| Formula | Symmetry | Case | Functional | Electron effective mass [electron masses] |
|---|---|---|---|---|
| ordered CdTe0.25S0.75 | P-43m | ε_[111] = +2.4%, uniaxial | PBE+D3(BJ) | 0.09 |